Within HSE06, monoclinic FePO4 (P21/c) is found to have a computed smallest valence-to-conduction band separation at the same k-point of 4.19 eV.

orthorhombic H₂SSi (Pmmn, #59) was studied in HSE06, where its computed smallest valence-to-conduction band separation at the same k-point equals 4.72 eV and its computed band gap with SOC equals 4.34 eV.

Within r2SCAN, orthorhombic AlCe₃S₆ (Cmc2₁, #36) is found to have a computed smallest valence-to-conduction band separation at the same k-point of 0.73 eV.

Within HSE06, CsAgHfCl6 (P-31c) is found to have a computed smallest valence-to-conduction band separation at the same k-point of 4.43 eV, a computed band gap with SOC of 4.37 eV and a computed min. direct gap (incl. SOC) of 4.37 eV.

Within HSE06, trigonal Br₇Sc₃Se (P3m1, #156) is found to have a computed smallest valence-to-conduction band separation at the same k-point of 3.46 eV, a computed band gap with SOC of 3.31 eV and a computed min. direct gap (incl. SOC) of 3.32 eV.

Within HSE06, tetragonal Na₅NdO₁₆W₄ (I4₁/a, #88) (remark: 4f levels left out) is found to have a computed smallest valence-to-conduction band separation at the same k-point of 6.31 eV, a computed band gap with SOC of 6.24 eV and a computed min. direct gap (incl. SOC) of 6.24 eV.

Within HSE06, monoclinic Cs₅H₆Rb (C2/m, #12) is found to have a computed smallest valence-to-conduction band separation at the same k-point of 3.28 eV and a computed band gap with SOC of 3.28 eV.

Within r2SCAN, orthorhombic Li₂Se₃Si (Cmc2₁, #36) is found to have a computed smallest valence-to-conduction band separation at the same k-point of 2.91 eV.